{"compound": "monoclinic TiPt4Pd3Si8 (titanium platinum palladium silicide)", "space_group": "Pm, #6", "method": "r²SCAN", "density of states within about 0.4 eV of the Fermi level [states/eV per atom]": 0.352}
{"compound": "monoclinic Nb-Bi compound Nb5Bi", "space_group": "C2/m, #12", "system": "point defect Sn_Bi, 1 out of 4", "method": "HSE", "density of states within about 0.4 eV of the Fermi level [states/eV per atom]": 0.590}